{"formula": "orthorhombic Al2GaN3", "sg": "Imm2, #44", "xc": "r2SCAN", "a [Å]": 3.122, "length of lattice vector b [Å]": 9.364, "c-axis length [Å]": 4.409, "crystallographic density D_x [g/cm³]": 4.270, "mean distance to the closest neighbouring atom [Å]": 1.896, "smallest first-neighbour distance of gallium [Å]": 1.948}
{"formula": "tetragonal Al4As4BSb", "sg": "I-4m2, #119", "case": "+3% shear deformation between [100] and [001]", "xc": "DD-PBE0", "calculated E_g^dir [eV]": 0.930}
{"formula": "tetragonal Al2MgTe4", "sg": "P-42m, #111", "xc": "r2SCAN", "crystallographic density D_x [g/cm³]": 4.276, "mean distance to the closest neighbouring atom [Å]": 2.669, "a [Å]": 5.987, "c-axis length [Å]": 6.378, "avg. NN distance at the Al site (4 neighbors) [Å]": 2.650}
{"formula": "tetragonal AgCuHgI4", "sg": "I-4, #82", "xc": "PBEsol", "compression modulus [GPa]": 16}
{"formula": "monoclinic Al3V2", "sg": "C2/m, #12", "xc": "MS-PBEl", "V/N [Å³ per atom]": 14.6}
{"formula": "rhombohedral Pd2Zn3", "sg": "R-3m, #166", "xc": "PBEsol", "electronic DOS in a window of about ±0.2 eV centered on the Fermi energy [states/eV per atom]": 0.196, "G_VRH [GPa]": 41.55, "E_VRH [GPa]": 113.8, "C11 [GPa]": 256.3, "C12 [GPa]": 112.9, "C13 [GPa]": 87.97}
{"formula": "MoRu3Cu2", "sg": "P4/mmm", "xc": "optB88-vdW", "electronic DOS in a window of about ±0.2 eV centered on the Fermi energy [states/eV per atom]": 1.445}
{"formula": "orthorhombic Ge4TiW", "sg": "F222, #22", "xc": "PBEsol+DMFT", "largest screened d-shell local moment in the paramagnetic phase [μ_B]": 0.068, "largest instantaneous d-shell moment m_inst [μ_B]": 1.634, "quasiparticle mass enhancement factor m*/m_b": 1.066}
{"formula": "orthorhombic Ga2Mg3Rh", "sg": "Immm, #71", "case": "-1% axial strain in the [100] direction", "xc": "r2SCAN", "remark": "without LO-TO splitting", "top zone-centre optical mode [cm^-1]": 297}
{"formula": "trigonal Co2Ge2Si", "sg": "P-3m1, #164", "xc": "SCAN+rVV10", "electronic DOS in a window of about ±0.2 eV centered on the Fermi energy [states/eV per atom]": 0.429}
{"formula": "monoclinic Cd2Mg2STe5Zn2", "sg": "C2, #5", "xc": "PBEsol", "directional harmonic mean hole mass ⟨1/m_h*⟩⁻¹ [mₑ]": 0.264, "G_VRH [GPa]": 15.98, "E_VRH [GPa]": 42.85, "isotropic Poisson ratio (VRH)": 0.341, "polycrystalline longitudinal sound velocity [km/s]": 3.642}
{"formula": "monoclinic HgMgSSe2Zn", "sg": "Cc, #9", "xc": "LDA", "remark": "doubtful", "directional harmonic mean hole mass ⟨1/m_h*⟩⁻¹ [mₑ]": 0.248}